Simulation summary

Task: estimate the PBEsol result for Mg and Ta co-doped wurtzite GaN (4.17% and 2.08% of cation sites, respectively) (stress-free, Ga45Mg2TaN48 SQS supercell, one configuration, monodomain) (remark: not checked against measurements).
Answer: elastic constant C11 329 GPa, elastic constant C12 126 GPa, elastic constant C13 95 GPa, elastic constant C33 356 GPa and elastic constant C44 87 GPa